Relaxed structures from a DFT study of the reaction SiCl4* → SiCl3* + Cl* on Si-terminated Mo3Si(110) precovered with 7.4 Cl per nm²

They can include metastable forms and reference structures, such as a clean host or a free molecule. Learned potentials proposed many of the starting structures, and made any amorphous part.

A slab (Cl10Mo48Si24), relaxed in rev-vdW-DF2 with the first 32 atoms held:
82
Lattice="11.9807 0 0 -3.9936 11.2955 0 0 0 25" pbc="T T F"
Si 5.99 0 6
Si 9.984 1.412 6
Si 1.997 2.824 6
Si 5.99 4.236 6
Si -1.997 5.648 6
Si 1.997 7.06 6
Si 5.99 8.472 6
Si -1.997 9.884 6
Mo 0.499 0.706 6.865
Mo 3.494 0.706 6.865
Mo -0.499 3.53 6.865
Mo 8.486 3.53 6.865
Mo 4.493 6.354 6.865
Mo 7.488 6.354 6.865
Mo 0.499 9.178 6.865
Mo 3.494 9.178 6.865
Mo 7.987 0.706 7.729
Mo 5.99 2.118 7.729
Mo 3.994 3.53 7.729
Mo 1.997 4.942 7.729
Mo 0 6.354 7.729
Mo -1.997 7.766 7.729
Mo 7.987 9.178 7.729
Mo 5.99 10.589 7.729
Mo 1.498 2.118 8.594
Mo 10.483 2.118 8.594
Mo 6.489 4.942 8.594
Mo 9.485 4.942 8.594
Mo 2.496 7.766 8.594
Mo 5.491 7.766 8.594
Mo -1.498 10.589 8.594
Mo 1.498 10.589 8.594
Si 3.976 1.415 9.422
Si 7.982 2.817 9.449
Si 0.015 4.231 9.448
Si 3.98 5.63 9.415
Si 7.968 7.075 9.415
Si 4.005 9.854 9.447
Si 7.982 11.271 9.42
Si -0.013 8.471 9.456
Mo 9.447 0.618 10.288
Mo 6.537 0.754 10.335
Mo 5.438 3.444 10.3
Mo 1.446 6.307 10.328
Mo -1.463 6.397 10.321
Mo -2.562 9.098 10.347
Mo 2.528 3.592 10.401
Mo 6.546 9.272 10.449
Mo 1.987 0.683 11.11
Mo -0.032 2.086 11.118
Mo 9.968 3.53 11.128
Mo 7.989 4.934 11.14
Mo 5.981 6.338 11.073
Mo 3.966 7.749 11.124
Mo 0.033 10.598 11.098
Mo 1.998 9.177 11.153
Mo 4.464 1.941 12.024
Mo 3.617 5.164 12.027
Mo 8.38 7.518 12.022
Mo 7.492 2.15 12.099
Mo 0.373 4.865 12.052
Mo -0.424 7.799 12.06
Mo 4.367 10.548 12.073
Mo 7.67 10.864 12.213
Si 9.875 1.398 12.657
Si 1.913 2.777 12.749
Si 5.99 4.174 12.686
Si 5.93 8.382 12.749
Si -1.923 9.893 12.657
Si 5.994 0.002 12.887
Si -1.973 5.643 12.863
Si 1.952 7.039 12.858
Cl 3.305 1.934 14.296
Cl 7.38 7.582 14.326
Cl 4.777 9.455 14.339
Cl 0.771 3.85 14.374
Cl 4.734 4.964 14.358
Cl -1.144 8.976 14.436
Cl 7.818 10.898 14.567
Cl 9.669 5.186 14.898
Cl 2.106 7.275 14.943
Cl 1.754 10.97 14.949
